Computed values

rVV10 run on Pb2ZnO2I2 (C2/m, #12) finished: me* = 0.43 m_0
r²SCAN+rVV10 run on Ni3AgN (Pm-3m), +3% biaxial strain in the (001) plane, other dimensions held finished: calculated Eg = 0.0 eV
r²SCAN+D3(BJ) run on ε-indium monoselenide (P-6m2, #187) finished: ΔE relative to R3m = 0.31 meV per atom
PET-OMat-S (machine-learned potential) run on VWRhPt (Pmmm, #47) finished: enthalpy of formation = -0.4 eV/atom
LDA run on In3Al4P7 (R3m, #160) finished: calculated Eg = 1.2 eV
PBEsol run on Ru3GeSi2 (P4/mmm) finished: enthalpy of formation = -0.6 eV/atom
r²SCAN run on Mn2NiPt9 (P-3m1), +2.4% biaxial strain in the (0001) plane, other dimensions held (remark: without LO-TO splitting) finished: top zone-centre optical mode = 195 cm^-1
r²SCAN+D3(BJ) run on magnesium selenide (MgSe) (P4_2/mnm, #136) (remark: doubtful: the cell's symmetry or starting geometry may have kept it from a lower structure) finished: atomic volume = 27 A^3/atom